r²SCAN predicts that C diffusion along the Σ7 (111) twist grain boundary in fcc Cu (remark: this method missed its lab check) has an energy of the substitutional C above the most stable state of C there of 0.85 eV and an energy of the interstitial C above the most stable state of C there of 0.00 eV. r²SCAN predicts that carbon diffusion in the Ir lattice (remark: this method missed its lab check) has an energy of the substitutional C above the most stable state of C there of 0.56 eV and an energy of the interstitial C above the most stable state of C there of 0.00 eV.